First-principles data

L10 NiFe [P4/mmm, tetragonal]; r2SCAN (remark: doubtful: it includes the strain energy of another functional's geometry); relative energy E_rel (reference: C2/m structure) -81.72 meV/atom
double perovskite Sr2InTaO6; PBEsol; relative energy E_rel (reference: C2/m structure) -5.45 meV/atom
Gd2O3 [P-4m2]; r2SCAN (remark: doubtful: it includes the strain energy of another functional's geometry); relative energy E_rel (reference: C2/m structure) 213.9 meV/atom
α-Bi2Pd [C2/m], started as P-1; PBE (remark: doubtful: it includes the strain energy of another functional's geometry); relative energy E_rel (reference: C2/m structure) -0.01 meV/atom
MgZnO2 [P3m1, trigonal]; SevenNet-l3i5 (machine-learned potential); relative energy E_rel (reference: C2/m structure) -35.04 meV/atom
CoGe [P63/mmc, hexagonal]; MACE-MPA-0 (machine-learned potential); relative energy E_rel (reference: C2/m structure) 431.4 meV/atom
K2AuF4 [C2/m, monoclinic], starting from the P2/c structure; r2SCAN; relative energy E_rel (reference: C2/m structure) -0.01 meV/atom
wolframite-type InVO4; PET-MAD-S 1.6 (machine-learned potential); relative energy E_rel (reference: C2/m structure) 26.87 meV/atom
epsilon-TiO; SCAN (remark: doubtful: it includes the strain energy of another functional's geometry); relative energy E_rel (reference: C2/m structure) -62.93 meV/atom
M'-type YTaO4; PBE; relative energy E_rel (reference: C2/m structure) -53.22 meV/atom
orthorhombic perovskite MgTiO3 [Pnma]; PBEsol; relative energy E_rel (reference: C2/m structure) -14.98 meV/atom
Al2O3 [R-3, rhombohedral]; PET-MAD-S 1.6 (machine-learned potential); relative energy E_rel (reference: C2/m structure) 56.96 meV/atom
anatase-type ZrO2 [I41/amd, tetragonal]; r2SCAN (remark: doubtful: it includes the strain energy of another functional's geometry); relative energy E_rel (reference: C2/m structure) -42.88 meV/atom
CdSnO3 [Pnma]; SevenNet-l3i5 (machine-learned potential); relative energy E_rel (reference: C2/m structure) -54.99 meV/atom
monoclinic HfO2 [P21/c]; MACE-MPA-0 (machine-learned potential); relative energy E_rel (reference: C2/m structure) -46.08 meV/atom
HfZrO4 [Cmmm, orthorhombic]; LDA (remark: doubtful: it includes the strain energy of another functional's geometry); relative energy E_rel (reference: C2/m structure) 12.15 meV/atom
LiCuO2 [R-3m]; PBE (remark: not the ground state; doubtful: it includes the strain energy of another functional's geometry); relative energy E_rel (reference: C2/m structure) 60.90 meV/atom
SrRuO3 [Imma, orthorhombic]; PBEsol (remark: doubtful: it includes the strain energy of another functional's geometry); relative energy E_rel (reference: C2/m structure) -4.85 meV/atom
InTe [P-6m2]; PBEsol+D3(BJ) (remark: doubtful: it includes the strain energy of another functional's geometry); relative energy E_rel (reference: C2/m structure) 29.22 meV/atom
ScAlN2 [Pna21, orthorhombic]; r²SCAN+rVV10 (remark: doubtful: it includes the strain energy of another functional's geometry); relative energy E_rel (reference: C2/m structure) -45.38 meV/atom
moissanite-6H (SiC), starting from the P63mc structure; PET-OMat-S (machine-learned potential); relative energy E_rel (reference: C2/m structure) -725.0 meV/atom
Si-III; optB86b-vdW; relative energy E_rel (reference: C2/m structure) 56.43 meV/atom
WP2 [Pa-3, cubic]; TPSS (remark: doubtful: it includes the strain energy of another functional's geometry); relative energy E_rel (reference: C2/m structure) 802.4 meV/atom
PdNi [R-3m, rhombohedral]; LDA (remark: doubtful: it includes the strain energy of another functional's geometry); relative energy E_rel (reference: C2/m structure) 38.92 meV/atom
rutile (TiO2); PBEsol+U (remark: doubtful: it includes the strain energy of another functional's geometry); relative energy E_rel (reference: C2/m structure) -15.38 meV/atom
ilmenite-type ZnTiO3 [R-3]; MACE-MPA-0 (machine-learned potential); relative energy E_rel (reference: C2/m structure) -68.57 meV/atom
Ta2O5 [Pbam]; revPBE (remark: doubtful: it includes the strain energy of another functional's geometry); relative energy E_rel (reference: C2/m structure) -18.15 meV/atom
ScGaO3 [P63/mmc, hexagonal]; MACE-MPA-0 (machine-learned potential); relative energy E_rel (reference: C2/m structure) -60.51 meV/atom
BiSe2 [P63/mmc]; PBE (remark: doubtful: it includes the strain energy of another functional's geometry); relative energy E_rel (reference: C2/m structure) 239.7 meV/atom
AlCu [Pm-3m, cubic]; PBE+D3(BJ) (remark: doubtful: it includes the strain energy of another functional's geometry); relative energy E_rel (reference: C2/m structure) 47.01 meV/atom
trigonal Se [P3121]; r2SCAN (remark: doubtful: it includes the strain energy of another functional's geometry); relative energy E_rel (reference: C2/m structure) -222.2 meV/atom
VO2 [Fm-3m, cubic]; SCAN (remark: doubtful: it includes the strain energy of another functional's geometry); relative energy E_rel (reference: C2/m structure) 312.8 meV/atom